Computed values

| crystal | system | method | remark | result |
|---|---|---|---|---|
| amorphous InGaZnO4 of low density (4.75 g/cm³) | Zn atom (bonded to 4 O; 2.26 Å from the defect) at an O vacancy (charge +2; the missing O was bonded to 2 In and 2 Zn; nearest metals Zn at 1.9 Å, Zn at 2.3 Å, In at 2.3 Å, In at 3.0 Å and Zn at 3.3 Å) | HSE06 on r2SCAN geometries | such values missed their lab check; a learned potential made the glass; the structure isn't a minimum in HSE06; includes a lasting rearrangement of the glass | quadrupole coupling C_Q of ⁶⁷Zn 37.8 MHz |
| amorphous In-Ga-Zn oxide (In:Ga:Zn = 1:1:4) | Zn atom (bonded to 4 O; 2.73 Å from the defect) at interstitial H (charge -1; as a hydroxyl; nearest metals Zn at 2.2 Å, Zn at 2.3 Å, In at 2.5 Å, Zn at 2.7 Å and Zn at 2.9 Å) | HSE06 on r2SCAN geometries | such values missed their lab check; a learned potential made the glass; metals trap two of the electrons, and in HSE06 such forms are almost never as stable as charge +1; includes a lasting rearrangement of the glass | quadrupole coupling C_Q of ⁶⁷Zn 27.6 MHz |
| amorphous In-Ga-Zn oxide (In:Ga:Zn = 1:3:6) | Zn atom (bonded to 5 O; to 4 O without the defect; 3.70 Å from the defect) at an O vacancy (charge 0; the missing O was bonded to 1 Ga and 3 Zn; nearest metals Ga at 1.6 Å, Zn at 1.6 Å, Zn at 1.9 Å, Zn at 2.5 Å and Zn at 3.3 Å) | HSE06 on r2SCAN geometries | such values missed their lab check; a learned potential made the glass | quadrupole coupling C_Q of ⁶⁷Zn -19.1 MHz |
| amorphous In-Ga-Zn-O (In:Ga:Zn = 4:2:3) | Zn atom (bonded to 4 O; 3.19 Å from the defect) at interstitial H (charge -1; as a hydroxyl; nearest metals Zn at 2.5 Å, In at 2.7 Å, In at 2.7 Å, In at 2.9 Å and Ga at 3.1 Å) | LAK on r2SCAN geometries | such values missed their lab check; a learned potential made the glass; it may ionize in a larger cell; metals trap two of the electrons, and in HSE06 such forms are almost never as stable as charge +1 | quadrupole coupling C_Q of ⁶⁷Zn -18.2 MHz |
| amorphous In-Ga-Zn-O (In:Ga:Zn = 1:1:2) | Zn atom (bonded to 4 O; 3.83 Å from the defect) at an O vacancy holding one H (charge -1; as H on metal; the missing O was bonded to 2 In and 2 Zn; nearest metals Zn at 1.6 Å, In at 1.9 Å, Zn at 2.3 Å, In at 2.8 Å and Zn at 3.5 Å) | HSE06 on r2SCAN geometries | such values missed their lab check; a learned potential made the glass; metals trap two of the electrons, and in HSE06 such forms are almost never as stable as charge +1 | quadrupole coupling C_Q of ⁶⁷Zn -13.6 MHz |
| amorphous In-Ga-Zn oxide (In:Ga:Zn = 1:3:2) | Zn atom (bonded to 5 O at 1.97 to 2.21 Å), defect-free, quenched sample 7 | DFT (r2SCAN) | such values missed their lab check; a learned potential made the glass | quadrupole coupling C_Q of ⁶⁷Zn 24.5 MHz; field-gradient asymmetry η 0.36 |
| a-InZnO (In:Zn = 1:3) | Zn atom (bonded to 4 O; 4.00 Å from the defect) at an O vacancy holding two H (charge 0; as two H on metals; the missing O was bonded to 2 In and 2 Zn; nearest metals Zn at 1.9 Å, Zn at 2.3 Å, In at 2.4 Å, In at 2.6 Å and Zn at 2.7 Å) | HSE06 on r2SCAN geometries | such values missed their lab check; a learned potential made the glass; includes a lasting rearrangement of the glass | quadrupole coupling C_Q of ⁶⁷Zn 14.0 MHz |
| a-InZnO (In:Zn = 1:2) | Zn atom (neighbours O at 1.96, 2.04, 2.08 and 2.09 Å; H at 1.73 Å; nearest metal Zn at 2.60 Å; 1.73 Å from the defect) at interstitial H (charge -1; as H on metal; nearest metals Zn at 1.7 Å, Zn at 1.7 Å, Zn at 1.8 Å, Zn at 2.8 Å and In at 3.2 Å) | HSE06 on r2SCAN geometries | such values missed their lab check; a learned potential made the glass; it may ionize in a larger cell; usually not the lowest form at this charge | quadrupole coupling C_Q of ⁶⁷Zn 19.4 MHz; field-gradient asymmetry η 0.88 |
| amorphous In-Ga-Zn-O (In:Ga:Zn = 2:1:1) | Zn atom (bonded to 4 O at 1.95 to 2.09 Å), no defects, quench #2 | DFT (r2SCAN) | such values missed their lab check; a learned potential made the glass | quadrupole coupling C_Q of ⁶⁷Zn 53.1 MHz; field-gradient asymmetry η 0.26 |
| amorphous In-Ga-Zn-O (In:Ga:Zn = 2:1:2) | Zn atom (bonded to 4 O at 1.94 to 2.04 Å), no defects, quench #4 | r2SCAN with semicore states | such values missed their lab check; a learned potential made the glass | quadrupole coupling C_Q of ⁶⁷Zn -17.6 MHz |
| amorphous In-Ga-Zn-O (In:Ga:Zn = 3:1:2) | Zn atom (bonded to 4 O; 3.68 Å from the defect) at interstitial H (charge -1; as H on metal; nearest metals Zn at 1.7 Å, Zn at 1.7 Å, In at 3.0 Å, In at 3.2 Å and Ga at 3.3 Å) | LAK on r2SCAN geometries | such values missed their lab check; a learned potential made the glass; the structure isn't a minimum in HSE06; usually not the lowest form at this charge; includes a lasting rearrangement of the glass | quadrupole coupling C_Q of ⁶⁷Zn -13.7 MHz |